First-principles data

| formula | symmetry | case | method | remark | calculated bandgap energy [eV] |
|---|---|---|---|---|---|
| Hf3Ti3S2Se10 | Cm | on the lattice of Hf3Zr3S2Se10 | HSE06+D3(BJ) | - | 0.88 |
| SbNO$_2$F$_6$ | Cmmm | P = 4 GPa | rMS-RPBEl | - | 4.13 |
| Zr4Ti2VBi | Amm2 | - | hybrid DFT (HSE06) | - | 0.00 |
| NpNi$_2$Ge$_2$ | I4/mmm | - | hybrid DFT (HSE06) | not the ground state | 0.00 |